Computed values

Compound; Space group; Case; Functional; Result
MnP-type PtGe; Pnma; +1.5% biaxial strain in the (100) plane, other dimensions held; HSE12s+SOC; "density of electronic states g(E) within roughly 0.2 eV on either side of the Fermi level 0.208 states/eV per atom; strain energy per atom 8.059 meV per atom; average in-plane stress (σxx + σyy)/2 (tensile > 0) 5.104 GPa"
La₂Zn₃Ge; Pmm2, no. 25; -; r²SCAN; "density of electronic states g(E) within roughly 0.2 eV on either side of the Fermi level 0.836 states/eV per atom; direction-averaged Drude plasma frequency 3.072 eV; direction-averaged ρλ 18.17 10⁻¹⁶ Ω m²"
BaScMg₂In₂; P3̄m1, no. 164; -; r2SCAN-L; density of electronic states g(E) within roughly 0.2 eV on either side of the Fermi level 0.614 states/eV per atom
NbAgCo4; F-43m; on the lattice of NbAgCu4; PBEsol; "density of electronic states g(E) within roughly 0.2 eV on either side of the Fermi level 1.476 states/eV per atom; spin polarization near the Fermi level -61.06 %; maximum spin magnetic moment on a single atom 1.193 Bohr magnetons"